Calculated properties

Compound, Case, Method, Remark, Harmonic wavenumber (intensity-weighted mean) [cm-1]
α-cristobalite SiO₂(101) surface with 4.9 NH₂/nm², "band of the C-C stretch of CH3 bonded to C (mixed with the N-C stretch of CH2 bonded to C and N; the lower in wavenumber of 2 such; 2 modes per cell) at the reacting site after the step N-H* + Hf(NEtMe)4 → N-Hf(NEtMe)3* + HNEtMe, A_cell = 1.6 nm²", DFT (PBEsol), such values missed their lab check in r2SCAN+rVV10; one of several forms of this termination; the product may have lower forms, 869